In8La2SrBa5 (I4/mmm, tetragonal) (+2% (100) biaxial strain, out-of-plane dimension fixed) was studied in r2SCAN, where its DOS within ~0.4 eV of EF equals 0.647 states/eV per atom, its strain-induced change in total energy equals 6.659 meV per atom and its avg. in-plane stress (+ = tension) equals 1.415 GPa.

Within PBEsol, In8Ge3 (C2/m, monoclinic) (+3.6% (001) biaxial strain, out-of-plane dimension fixed) is found to have a theoretical energy band gap of 0.00 eV.

Within MACE-MPA-0 (machine-learned potential), CuCoIrW (F-43m, cubic) (remark: without LO-TO splitting) is found to have a highest optical phonon frequency at Γ of 181 cm^-1.

Within mBEEF, HfSn2ZrSe8 (P3m1) is found to have a theoretical min. direct gap of 1.335 eV.